Computed values

Q: What does harmonic transition-state theory on rev-vdW-DF2 give for the elementary step *MoOCl3 + *AlH3 → *AlH3Cl + *MoOCl2 on the Mo(110) surface (remark: this method missed its lab check on barriers; a bond is so stretched that an adsorbate may be little more than its pieces; only an estimate, as no saddle converged; further bonds break past the saddle)?
A: The log10 of the site-normalized backward rate constant in s⁻¹ at unit coverages, 300 °C is 6.1.